Calculated properties

Calculations on TaN in P63/mmc with DFT (PBEsol) yield a DOS near E_F (about ±0.4 eV) of 0.269 states/eV per atom and a highest phonon frequency at q = 0 for the cell used in the calculation of 602.0 cm-1.